DFT results

Task: estimate the PBEsol result for IrPt (R-3m).
Answer: volume per atom 14.6 Å^3/atom

Task: estimate the r2SCAN result for YScTe (P4/nmm).
Answer: computed E_gap 0.00 eV

Q: What does SCAN+rVV10 give for an YFeF6(100) slab (C2/m) (13.1 Å thick layer)?
A: The maximum local spin moment is 4.289 μB.

Q: What does r2SCAN give for La4AgZn3 (P4/mmm)?
A: The D(E) averaged from about 0.4 eV below to about 0.4 eV above EF is 0.924 states/eV per atom.